Simulation summary

FeHf2NbO8 (Cmm2) / r²SCAN / V/N 11.8 Å³ per atom
NbWCr2N2 (P4/nmm) / LDA / DOS within ~0.4 eV of E<sub>F</sub> 0.440 states/eV per atom
cubic Sb2 Sn3 (Pn-3m), (001) in-plane biaxial strain of +1% / GGA-PBEsol / E<sub>strained</sub> − E<sub>unstrained</sub> 0.220 meV/atom / average in-plane normal stress (+ tensile, − compressive) 0.164 GPa
hexagonal Mo1 Re1 S4 (P-6m2), same cell size and shape as MoReSe<sub>4</sub> / LDA / DOS within ~0.2 eV of E<sub>F</sub> 0.462 states/eV per atom